Calculated properties

## diamond-cubic Ge (Fd-3m), C on Ge's site next to N on Ge's site, in its lowest form at each charge
hybrid DFT (HSE06) results
transition level above the valence band top at a hydrostatic volume change of -1.5% (0/-1): 0.334 eV
transition level above the valence band top at -2% biaxial strain in the (001) plane in the most favourable orientation (0/-1): 0.226 eV
transition level above the valence band top at -1% strain under uniaxial stress along [110] in the most favourable orientation (0/-1): 0.266 eV
transition level above the valence band top at +1% strain under uniaxial stress along [110] in the most favourable orientation (0/-1): 0.298 eV

## GaN(10-10), clean surface, band of the Ga-N stretch of N bonded to two C and Ga (mixed with the antisymmetric Ga-N stretch of N bonded to three Ga and Si; one mode per cell) at the reacting site after the step SiMe3(NMe2) → SiMe3* + NMe2*, 1.0 nm² surface cell
r2SCAN+rVV10 results
remark: not checked against measurements; the product may have lower forms
infrared intensity (per cell, field normal to the surface): 1.2 km/mol

## clean GaSb(110) surface, reaction H2O(g) → OH* + H* (dissociative adsorption; OH goes to the Ga atom and H to the Sb atom) at two bonded surface atoms (bare Ga and bare Sb), 1.58 nm² supercell
transition-state theory on r2SCAN+rVV10 results
remark: this method missed its lab check on barriers
log10 of the rate of crossing the barrier in s⁻¹ (from the gas at 1 Torr, per free site, 400 °C): -1.9
log10 of the rate of crossing the barrier in s⁻¹ (from the gas at 1 Torr, per free site, 550 °C): -1.0
log10 of the rate of crossing the barrier in s⁻¹ (from the gas at 1 Torr, per free site, 700 °C): -0.3
log10 of the rate constant of crossing the barrier in s⁻¹ (from the adsorbed state, 400 °C): 2.8
log10 of the rate constant of crossing the barrier in s⁻¹ (from the adsorbed state, 550 °C): 4.7
log10 of the rate constant of crossing the barrier in s⁻¹ (from the adsorbed state, 700 °C): 6.0

## non-crystalline In–Ga–Zn oxide with [In]:[Ga]:[Zn] = 2:1:3, Zn atom (bonded to 4 O at 1.97 to 2.11 Å), quenched sample no. 3, free of defects
HSE06 on r2SCAN geometries results
remark: such values missed their lab check; a learned potential made the glass
quadrupole coupling C_Q of ⁶⁷Zn: 22.3 MHz

## single Au atom adsorbed at an A-type, square-microfaceted step of Pd(111)
transition-state theory on PBEsol results
remark: the same calculation in r2SCAN+rVV10 missed its lab check on barriers
rate per path of descending the step by a hop (25 °C): 180000 s⁻¹
rate per path of descending the step by a hop (100 °C): 4.3e+06 s⁻¹
rate per path of descending the step by a hop (250 °C): 1.6e+08 s⁻¹
rate per path of descending the step by a hop (400 °C): 1.2e+09 s⁻¹

## gaseous ZnMe(SiMe3), name: methyl(trimethylsilyl)zinc
CCSD(T)//ωB97X-D3(BJ) results
remark: not checked against measurements; the ion is at best metastable
adiabatic electron affinity: -0.25 eV
anion vertical detachment energy: 0.28 eV

## cation-codoped polar orthorhombic Hf₀.₅Zr₀.₅O₂ containing La (6.25% of cation sites) and Ta (6.25% of cation sites), (001) film, +2% biaxial strain, one Hf₁₄Zr₁₄La₂Ta₂O₆₄ SQS, lowest-barrier unconstrained switching path found, 32 f.u.
HSE06 on r2SCAN+rVV10 geometries results
calculated band gap (at the transition state): 5.37 eV

## Ti5Si3 (P63/mcm), Mn5Si3-type structure, in tension along [2-1-10], other stresses relaxed
DFT (r2SCAN) results
remark: run without spin, though a magnetic state lies lower at the highest stress
transverse strain (along [0001], at 1% tensile strain): -0.1 %
transverse strain (along [0001], at 2.5% tensile strain): -0.3 %
transverse strain (along [0001], at 5% tensile strain): -0.5 %
transverse strain (along [0001], at 7.5% tensile strain): -0.7 %
transverse strain (along [0001], at 10% tensile strain): -0.9 %
transverse strain (along [0001], at 12.5% tensile strain): -1.1 %

## In-Zn-O in the amorphous phase (In:Zn at. ratio 1:2), O atom (neighbours Zn at 1.92 Å (which has 3 O), In at 2.10 Å (5 O), Zn at 2.11 Å (5 O), In at 2.19 Å (5 O); 2.94 Å from the defect) at an O vacancy holding one H (charge +1; as H on metal; the missing O was bonded to 1 In and 3 Zn; nearest metals Zn at 1.9 Å, Zn at 1.9 Å, In at 2.4 Å, Zn at 2.8 Å and In at 3.0 Å)
LAK ΔSCF on r2SCAN geometries results
remark: not checked against measurements; a learned potential made the glass; includes a lasting rearrangement of the glass; without the cell's charged background, about 0.2 eV higher per unit of positive charge
core-level O 1s binding-energy shift (relative to its element's mean in the defect-free film): 0.12 eV

## the aqueous reaction Si(OH)3(N(CH3)(SiH3)) + H3PO4 → SiH3(NHCH3) + Si(OH)3(OP(O)(OH)2), undissociated molecules at 1 mol/L in pure water, no explicit solvent
r2SCAN-D4/SMD//B3LYP-D4 results
remark: checked against only a few measurements
Gibbs energy of reaction at 25 °C: -39.8 kJ/mol

## hydroxylated (-111) face of monoclinic-phase HfO₂ with singly coordinated OH at 2.3 nm⁻² and bridging OH at 2.3 nm⁻², gain peak (mostly the umbrella of CH3 bonded to S) in the infrared difference spectrum (after less before, reacting groups only, field normal to the surface, 20 cm-1 line width) of the step OH* + MeSO3H → O3SMe* + H2O, 1.3 nm² surface cell
r2SCAN+rVV10 results
remark: such values missed their lab check in r2SCAN+rVV10; the product may have lower forms
harmonic wavenumber: 1340 cm-1

## amorphous In-Ga-Zn oxide (In:Ga:Zn = 1:4:1), O atom (bonded to 1 In and 2 Ga; 3.59 Å from the defect) at an O vacancy holding one H (charge -1; as H on metal; the missing O was bonded to 1 In and 2 Ga; nearest metals Ga at 1.8 Å, Ga at 2.0 Å, In at 2.5 Å, Zn at 3.3 Å and Ga at 3.4 Å)
HSE06 on r2SCAN geometries results
remark: such values missed their lab check; a learned potential made the glass; it may ionize in a larger cell; metals trap two of the electrons, and in HSE06 such forms are almost never as stable as charge +1
quadrupole coupling C_Q of ¹⁷O: 5.49 MHz

## α-cristobalite SiO₂ (101) with silanol number αOH = 4.9 nm⁻² (single silanols), intact adsorbed SiMe3(OH), θ = 0.61 nm⁻²
r2SCAN on r2SCAN+rVV10 geometries results
shift of the vacuum level by the adsorbate (relative to the adsorbate-free surface): -0.38 eV

## MgF2(110), ligand transfer F* + SiCl2(CH3)2 → Cl* + SiFCl(CH3)2, which hands Cl to a top Mg atom (originally bonded to 5 F), 1.58 nm² cell
HSE06-D3(BJ)//r2SCAN+rVV10 results
remark: not checked against measurements; the ligand ends on another atom
reaction energy (from the most strongly bound state found to the separated products): 1.41 eV

## Cu substituting for Mo at the coincidence interface of tetragonal MoSi2(110) with bcc Ta(110), one solute atom per 1.06 nm², matched at 3:7 surface cells, rotated by 24.7°, Ta strained by 1.4% and -3.1%
RPBE results
remark: not checked against measurements; an idealized interface, with no sites tried inside the Ta
segregation energy from a substitutional site in bulk MoSi2 (negative if bound) (most stable site): -1.49 eV

## zinc-blende BN, Si(B)-V(N) complex, charge +1, spin 1/2, about Cs symmetry, nucleus: N with 4 B at 1.52 to 1.56 Å, 1.52 Å from the atom with the most spin, mean of 2 alike
DD-PBE0 on HSE06 geometries results
isotropic ¹⁴N hyperfine coupling a: 9.86 MHz
axial ¹⁴N hyperfine coupling b (A∥ = a + 2b): 2.25 MHz
quadrupole coupling eQVzz/h of ¹⁴N: 0.17 MHz
net spin on the atom (in its Voronoi cell): 0.038 electrons

## amorphous InGaZnO₄ quenched at 3 K/ps, O atom (bonded to 1 In, 1 Ga and 2 Zn; 3.15 Å from the defect) at an O vacancy holding one H (charge -1; as H on metal; the missing O was bonded to 2 Ga and 2 Zn; nearest metals Ga at 1.6 Å, Zn at 1.7 Å, Zn at 2.0 Å, Ga at 2.5 Å and Zn at 3.4 Å)
DFT (r2SCAN) results
remark: not checked against measurements; a learned potential made the glass; it may ionize in a larger cell; metals trap two of the electrons, and in HSE06 such forms are almost never as stable as charge +1; without the cell's charged background, about 0.2 eV higher per unit of positive charge; with the core hole its sign may differ
initial-state O 1s binding-energy shift (relative to its element's mean in the defect-free film): 0.07 eV
initial-state O 1s binding-energy shift (relative to the same atom without the defect): -0.09 eV

## HfZrO₄ (Pc), Y(Hf) center, polar orthorhombic phase, Hf and Zr in alternate (001) planes, charge +1, spin 1, about C1 symmetry, nucleus: O with 2 Hf at 2.14 to 2.20 Å, 1 Zr at 2.32 Å and 1 O at 2.36 Å, with the most spin
r2SCAN on HSE06 geometries results
remark: a lower, rearranged state exists; the defect's images may have set the spin's place; in a test radical the isotropic part was over 25% off the all-electron value
isotropic ¹⁷O hyperfine coupling a: -40.6 MHz
axial ¹⁷O hyperfine coupling b (A∥ = a + 2b): -43.7 MHz

## bixbyite-structure Y₂O₃(111) slab, originally clean, partially S-exchanged (4.6 O per nm² replaced), 1.94 nm² supercell
r2SCAN+rVV10 results
remark: a rebuilt layer, which a real surface needn't reach; from a provisional projection
mean S-Y ICOHP (added S bonded to 3 Y): -3.60 eV
mean S-Y bond order ICOBI (added S bonded to 3 Y): 0.64

## CH₃CH(CH₃)OH(ads) → CH₃C(CH₃)OH(ads) + H(ads) on Rh(111) at a F precoverage of 9.9 nm⁻², supercell area of 1.01 nm²
rev-vdW-DF2 results
remark: this method missed its lab check on clean surfaces' barriers; the barrier may be too high, as the path starts above the reactants' lowest state; only an estimate, as no saddle converged
activation barrier from the adsorbed reactant: 1.13 eV
energy of the transition state less that on the clean surface, both relative to the gas: -0.44 eV

## Si, Sn(Si)-Niᵢ complex, charge +1, spin 1/2, about Cs symmetry, nucleus: Ni with 5 Si at 2.26 to 2.38 Å and 1 Sn at 2.52 Å, part of the defect and with the most spin
PBEsol on HSE06 geometries results
remark: transition-metal guests' couplings missed their lab check; sensitive to the k-mesh; the orbital term is left out, and may be large
axial ⁶¹Ni hyperfine coupling b (A∥ = a + 2b): 8.64 MHz

## SrTiO₃-based perovskite alloy with 1 Ca on the Sr sublattice and 1 Zr on the Ti sublattice per 8 formula units, one special quasirandom structure, stress-free, space group P1, pseudo-cubic axes ordered a ≤ b ≤ c
PBEsol on r2SCAN+rVV10 geometries results
remark: not checked against measurements
mean Born effective charge of O along a: -3.06 e
mean Born effective charge of O along b: -3.09 e
mean Born effective charge of O along c: -3.01 e

## rutile TiO₂, Tc(Ti) center, spin-polarized, total moment 1 μB at charge state +2 and 2 μB at charge state +1
hybrid DFT (HSE06) results
remark: depends on the cell's size; such barriers missed their lab check, and real ones can be far lower
Marcus capture barrier (electron capture at charge +2): 0.32 eV

## non-crystalline In–Ga–Zn oxide with [In]:[Ga]:[Zn] = 10:1:1, O atom (of a hydroxyl; neighbours In at 2.17 Å (which has 6 O), Ga at 2.28 Å (6 O), In at 2.35 Å (5 O); H at 0.979 Å; 0.98 Å from the defect) at interstitial H (charge -1; as a hydroxyl; nearest metals In at 2.5 Å, In at 2.7 Å, In at 2.8 Å, Ga at 2.8 Å and Ga at 2.9 Å)
HSE06 ΔSCF on r2SCAN geometries results
remark: a learned potential made the glass; it may ionize in a larger cell; metals trap two of the electrons, and in HSE06 such forms are almost never as stable as charge +1; without the cell's charged background, about 0.2 eV higher per unit of positive charge
core-level O 1s binding-energy shift (relative to its element's mean in the defect-free film): 0.91 eV